amorphous In-Ga-Zn oxide (In:Ga:Zn = 3:2:1), O atom (neighbours Ga at 1.82 Å (which has 4 O), Ga at 1.93 Å (4 O), In at 2.08 Å (5 O); 2.7 Å from the defect) at an O vacancy (charge +2; the missing O was bonded to 2 In and 1 Ga; nearest metals In at 2.0 Å, In at 2.4 Å, Ga at 2.6 Å, Ga at 3.0 Å and Ga at 3.4 Å)
functional: LAK on r²SCAN geometries
remark: such values missed their lab check; a learned potential made the glass
¹⁷O NMR quadrupolar coupling parameter C_Q: 4.99 MHz
quadrupole asymmetry parameter η: 0.29

bare TiN(100), reaction [C6H5S]* + Ru(tmm)(CO)3 → [C6H5S]Ru(tmm)(CO)2* + CO (Ru(tmm)(CO)3 = tricarbonyl(trimethylenemethane)ruthenium) at a full inhibitor layer of benzenethiol (bound by PhSH → C6H5S* + ½ H2; 2.8 per nm²), 1.78 nm² cell
functional: optB88-vdW//r²SCAN+rVV10
remark: not checked against measurements
ΔE, separated reactants → adsorbed products: -0.12 eV